With PBEsol, we obtain for Hf2Zr2TiN5 (R-3m) a calculated band gap of 0.0 eV.

Calculations on orthorhombic WMo3S8 (Imm2) (+2.4% biaxial strain in (010), no Poisson relaxation) with PBE+D3(BJ) yield a calculated band gap of 0.6 eV.

Calculations on CsNaF2 (R-3m) (+1.5% biaxial strain in the (0001) plane, other dimensions held) with revPBE yield a calculated band gap of 5.3 eV.

With HSE06@PBE, we obtain for orthorhombic CsInOS (Pmm2) (P = 4.5 GPa) a calculated band gap of 1.4 eV.